Within transition-state theory on r2SCAN+rVV10, the reaction O-H* + AlMe3 → O-AlMe2* + CH4 (AlMe3 = trimethylaluminium) at a full inhibitor layer of acetic acid (bound by AcOH + OH* → C2H3O2* + H2O; 3.4 per nm²), less one molecule per cell, on amorphous SiO2 with 4.1 OH per nm² (1.45 nm² cell, gas at 10 Pa) (remark: not checked against measurements; one patch of a glass that a learned potential made; the slab has a lower form; with estimated vibrations) is found to have an Arrhenius activation energy at 250 °C, relative to the adsorbed state of 0.67 eV, a log10 of the first-order pre-exponential factor for reaction of the adsorbed species in s⁻¹ at 250 °C of 13.1, a log10 of the rate constant from the adsorbed state in s⁻¹ at 250 °C of 6.6, a log10(k_rev/s⁻¹) at 250 °C of -5.0, an E_a for desorption of the gaseous product (Arrhenius, 250 °C) of 0.04 eV and a log10(ν_des / s⁻¹) of the gaseous product at 250 °C of 12.9.